First-principles data

| compound | system | functional | remark | net spin on the atom (in its Voronoi cell) [electrons] |
|---|---|---|---|---|
| diamond cubic silicon | substitutional Y, charge 0, spin 1/2, about C1 symmetry, nucleus: Si with 4 Si at 2.34 to 2.36 Å, 5.27 Å from the atom with the most spin | DD-PBE0 on HSE06 geometries | sensitive to the k-mesh | 0.024 |